DFT results

When Fe₃PtNi₄ (Pmmm, #47) is calculated with SCAN (remark: doubtful: it includes the strain energy of another functional's geometry), the E_f is -0.17 eV per atom.

We ran r2SCAN+D3(BJ) on C₅H₅NTe₃ (P-1, #2) and found that its E_f is 0.29 eV per atom.

We ran MS-B86bl on Bi₃SbTe₆ (R-3m, #166) (R-3m site ordering, fraction of unlike pairs = 17%) (remark: doubtful: it includes the strain energy of another functional's geometry) and found that its E_f is -0.18 eV per atom.

When Ca₂MgO₂I₂ (C2/m, #12) is calculated with PBEsol+D3(BJ), the E_f is -2.47 eV per atom.